DFT results

compound  case  functional  remark  energetically favored charge state with the Fermi level at the top of the valence band of amorphous Si3N4 [e]  stable charge state with the Fermi level at the conduction band minimum of a-Si3N4 [e]
N on O's site near the interface of SiO2 on Si3N4  0.3 Å into the amorphous Si3N4 from interface 2, at a site bonded to 2 Si  HISS  one site in one model; shallow levels aren't counted  1  -1